{"compound": "tantalum monophosphide", "space_group": "I4₁md", "system": "unsupported 1.14-nm-thick nanosheet with (001) faces, made, 8 atomic layers, unlike faces with the top one Ta-terminated, with 9 N atoms/nm² adsorbed in an ordered layer on the top face, 300 K, current along the more conductive in-plane <100> axis", "method": "RPBE on rescaled r2SCAN geometries", "remark": "not checked against measurements; for the clean film: functionals differ widely on its moments", "ratio to the clean film's ballistic conductance (along the same crystal direction)": 0.821}
{"compound": "the aqueous equilibrium [Sc(HSO4)(H2O)6]²⁺ ⇌ [Sc(SO4)(H2O)5]⁺ + H2O + H⁺", "system": "ligand, in any protonation state: sulfate", "method": "ωB97M-V/SMD//B3LYP-D4 with 12 explicit outer waters plus a DLPNO-CCSD(T) correction found without them", "remark": "the same calculation in ωB97M-V/SMD missed its lab check; the method's mean absolute error on like measurements is 1.9 log units", "pKa at 25 °C": -4.9}
{"compound": "gas-phase dissociative ionization e⁻ + RuH(iPr-amd)(CO)2 → RuH(CO)2⁺ + iPr-amd + 2 e⁻", "system": "iPr-amd: N,N'-diisopropylacetamidinato", "method": "PBE0-D3(BJ)//ωB97X-D3(BJ)", "remark": "not checked against measurements", "thermochemical threshold energy at 0 K [eV]": 11.61}
{"compound": "a-In-Ga-Zn-O (In:Ga:Zn = 1:4:1) containing an Cl_i defect", "system": "at a site where it rests at charge -1 as a chloride ion, with Cl bonded to Zn at 2.43 Å, In at 2.83 Å, In at 3.00 Å, Fermi level at the conduction band minimum, against ½Cl2", "method": "HISS", "remark": "a learned potential made the glass; not checked against measurements; one site in one model", "formation energy (charge -1) [eV]": -1.27}